At the r²SCAN+rVV10 shifted to the HSE06 gap level, LaI2F (space group R3m) shows an onset of direct absorption at 1 per μm of 3.75 eV, a computed onset above band gap of 0.04 eV, an onset of direct absorption at 10 per μm of 4.26 eV, a direct absorption at 589 nm of 0.00 per μm and an efficiency of an ideal solar cell 0.5 μm thick by direct absorption of 0.4 %.
According to r²SCAN shifted to the HSE06 gap + spin-orbit coupling, Bi2WO4(TeO3)2 (space group C2/c) has an onset of direct absorption at 1 per μm of 3.77 eV, a computed onset above band gap of 0.16 eV, an onset of direct absorption at 10 per μm of 3.90 eV, a direct absorption at 589 nm of 0.00 per μm and an efficiency of an ideal solar cell 0.5 μm thick by direct absorption of 0.3 %.
According to r²SCAN+rVV10 shifted to the HSE06 gap, TaPCl10 (space group P-1) has an onset of direct absorption at 1 per μm of 4.08 eV, a computed onset above band gap of 0.18 eV, an onset of direct absorption at 10 per μm of 4.38 eV, a direct absorption at 589 nm of 0.00 per μm and an efficiency of an ideal solar cell 0.5 μm thick by direct absorption of 0.0 %.
At the r²SCAN+rVV10 shifted to the HSE06 gap level, C18H13NO4 (space group P-1) shows an onset of direct absorption at 1 per μm of 3.69 eV, a computed onset above band gap of 0.04 eV, an onset of direct absorption at 10 per μm of 4.62 eV, a direct absorption at 589 nm of 0.00 per μm and an efficiency of an ideal solar cell 0.5 μm thick by direct absorption of 0.6 %.
According to r²SCAN+U shifted to the HSE06 gap, Na2YMoF8 (space group P2/m) has an onset of direct absorption at 1 per μm of 4.67 eV, a computed onset above band gap of 0.57 eV, an onset of direct absorption at 10 per μm of 5.13 eV, a direct absorption at 589 nm of 0.00 per μm and an efficiency of an ideal solar cell 0.5 μm thick by direct absorption of 0.0 %.
According to r²SCAN+rVV10 shifted to the HSE06 gap, PbSnCl4 (space group P2_1/c) has an onset of direct absorption at 1 per μm of 3.46 eV, a computed onset above band gap of 0.08 eV, an onset of direct absorption at 10 per μm of 3.93 eV, a direct absorption at 589 nm of 0.00 per μm and an efficiency of an ideal solar cell 0.5 μm thick by direct absorption of 1.4 %.
At the r²SCAN shifted to the HSE06 gap level, La5O4(TeO3)2Br3 (space group C2/m) shows an onset of direct absorption at 1 per μm of 4.74 eV, a computed onset above band gap of 0.02 eV, an onset of direct absorption at 10 per μm of 4.77 eV, a direct absorption at 589 nm of 0.00 per μm and an efficiency of an ideal solar cell 0.5 μm thick by direct absorption of 0.0 %.
According to r²SCAN+rVV10 shifted to the HSE06 gap, Cs2Sr3Cl8 (space group C2/m) has an onset of direct absorption at 1 per μm of 6.68 eV, a computed onset above band gap of 0.15 eV, an onset of direct absorption at 10 per μm of 7.45 eV, a direct absorption at 589 nm of 0.00 per μm and an efficiency of an ideal solar cell 0.5 μm thick by direct absorption of 0.0 %.
According to r²SCAN+U shifted to the HSE06 gap, RbMgTiF6 (space group Imma) has an onset of direct absorption at 1 per μm of 5.42 eV, a computed onset above band gap of 2.14 eV, an onset of direct absorption at 10 per μm of 8.12 eV, a direct absorption at 589 nm of 0.00 per μm and an efficiency of an ideal solar cell 0.5 μm thick by direct absorption of 0.2 %.
At the r²SCAN+rVV10 shifted to the HSE06 gap level, CsMgAuS2 (space group Cmme) shows an onset of direct absorption at 1 per μm of 3.22 eV, a computed onset above band gap of 0.33 eV, an onset of direct absorption at 10 per μm of 3.97 eV, a direct absorption at 589 nm of 0.00 per μm and an efficiency of an ideal solar cell 0.5 μm thick by direct absorption of 3.2 %.
According to r²SCAN+rVV10 shifted to the HSE06 gap, C12H21NO2 (space group P-1) has an onset of direct absorption at 1 per μm of 4.80 eV, a computed onset above band gap of 0.55 eV, an onset of direct absorption at 10 per μm of 5.01 eV, a direct absorption at 589 nm of 0.00 per μm and an efficiency of an ideal solar cell 0.5 μm thick by direct absorption of 0.0 %.
At the r²SCAN+rVV10 shifted to the HSE06 gap level, NaAg2SbCl6 (space group R3) shows an onset of direct absorption at 1 per μm of 4.21 eV, a computed onset above band gap of 0.13 eV, an onset of direct absorption at 10 per μm of 4.37 eV, a direct absorption at 589 nm of 0.00 per μm and an efficiency of an ideal solar cell 0.5 μm thick by direct absorption of 0.0 %.
At the r²SCAN shifted to the HSE06 gap level, Y2MoO6 (space group I4_1/acd) shows an onset of direct absorption at 1 per μm of 3.80 eV, a computed onset above band gap of 0.13 eV, an onset of direct absorption at 10 per μm of 4.65 eV, a direct absorption at 589 nm of 0.00 per μm and an efficiency of an ideal solar cell 0.5 μm thick by direct absorption of 0.2 %.
According to r²SCAN shifted to the HSE06 gap, Na6ZnS4 (space group P63mc) has an onset of direct absorption at 1 per μm of 3.37 eV, a computed onset above band gap of 0.12 eV, an onset of direct absorption at 10 per μm of 4.40 eV, a direct absorption at 589 nm of 0.00 per μm and an efficiency of an ideal solar cell 0.5 μm thick by direct absorption of 2.0 %.
According to r²SCAN+rVV10 shifted to the HSE06 gap, Tb3YS6 (space group R-3) (remark: 4f levels left out) has an onset of direct absorption at 1 per μm of 3.72 eV, a computed onset above band gap of 0.14 eV, an onset of direct absorption at 10 per μm of 4.00 eV, a direct absorption at 589 nm of 0.00 per μm and an efficiency of an ideal solar cell 0.5 μm thick by direct absorption of 0.6 %.
According to r²SCAN shifted to the HSE06 gap, Li4PbPtO6 (space group C2) has an onset of direct absorption at 1 per μm of 3.58 eV, a computed onset above band gap of 0.47 eV, an onset of direct absorption at 10 per μm of 3.83 eV, a direct absorption at 589 nm of 0.00 per μm and an efficiency of an ideal solar cell 0.5 μm thick by direct absorption of 0.9 %.
According to r²SCAN+rVV10 shifted to the HSE06 gap, C3H7O2N (space group P-1) has an onset of direct absorption at 1 per μm of 7.57 eV, a computed onset above band gap of 0.06 eV, an onset of direct absorption at 10 per μm of 7.66 eV, a direct absorption at 589 nm of 0.00 per μm and an efficiency of an ideal solar cell 0.5 μm thick by direct absorption of 0.0 %.
At the r²SCAN+U+rVV10 shifted to the HSE06 gap level, C2H18MnN2O12S2 (space group P-1) shows an onset of direct absorption at 1 per μm of 7.42 eV, a computed onset above band gap of 1.46 eV, an onset of direct absorption at 10 per μm of 8.95 eV, a direct absorption at 589 nm of 0.00 per μm and an efficiency of an ideal solar cell 0.5 μm thick by direct absorption of 0.0 %.
According to r²SCAN shifted to the HSE06 gap, Ca3CrN4 (space group Pmn21) has an onset of direct absorption at 1 per μm of 2.95 eV, a computed onset above band gap of 0.13 eV, an onset of direct absorption at 10 per μm of 3.19 eV, a direct absorption at 589 nm of 0.00 per μm and an efficiency of an ideal solar cell 0.5 μm thick by direct absorption of 4.8 %.
According to r²SCAN shifted to the HSE06 gap, Pb5Zr3Ti2O15 (space group Cm) has an onset of direct absorption at 1 per μm of 3.95 eV, a computed onset above band gap of 0.09 eV, an onset of direct absorption at 10 per μm of 4.50 eV, a direct absorption at 589 nm of 0.00 per μm and an efficiency of an ideal solar cell 0.5 μm thick by direct absorption of 0.1 %.
At the r²SCAN+rVV10 shifted to the HSE06 gap level, K2LiCaBr5 (space group Cmc2_1) shows an onset of direct absorption at 1 per μm of 5.82 eV, a computed onset above band gap of 0.15 eV, an onset of direct absorption at 10 per μm of 6.63 eV, a direct absorption at 589 nm of 0.00 per μm and an efficiency of an ideal solar cell 0.5 μm thick by direct absorption of 0.0 %.
At the r²SCAN+rVV10 shifted to the HSE06 gap level, CsDyMnS3 (space group Cmcm) (remark: 4f levels left out) shows an onset of direct absorption at 1 per μm of 3.32 eV, a computed onset above band gap of 0.19 eV, an onset of direct absorption at 10 per μm of 3.82 eV, a direct absorption at 589 nm of 0.00 per μm and an efficiency of an ideal solar cell 0.5 μm thick by direct absorption of 2.2 %.
According to r²SCAN+rVV10 shifted to the HSE06 gap, Rb3AuS2 (space group R-3c) has an onset of direct absorption at 1 per μm of 3.80 eV, a computed onset above band gap of 0.49 eV, an onset of direct absorption at 10 per μm of 4.15 eV, a direct absorption at 589 nm of 0.00 per μm and an efficiency of an ideal solar cell 0.5 μm thick by direct absorption of 0.5 %.
According to r²SCAN shifted to the HSE06 gap, Cs2Ti(IO3)6 (space group R-3) has an onset of direct absorption at 1 per μm of 4.19 eV, a computed onset above band gap of 0.14 eV, an onset of direct absorption at 10 per μm of 4.25 eV, a direct absorption at 589 nm of 0.00 per μm and an efficiency of an ideal solar cell 0.5 μm thick by direct absorption of 0.0 %.